1. AgAlSSe (space group Pm): HSE06+D3(BJ) me* 0.28 m₀
2. MgSr2Sb2 (space group P-3m1): DFT-PBEsol (remark: doubtful: the cell is unstable against strain in DFT) single-crystal elastic constant C11 39.53 GPa, single-crystal elastic constant C12 44.04 GPa, single-crystal elastic constant C13 17.40 GPa, single-crystal elastic constant C33 65.28 GPa, single-crystal elastic constant C44 16.95 GPa
3. Li2AlGaI8 (space group C2), -1.5% uniaxial strain along [001]: DD-PBE0 calculated bandgap 4.86 eV
4. cubic GaNb₆Pd (space group Pm3̄, no. 200): DFT-r2SCAN ΔHf -0.20 eV per atom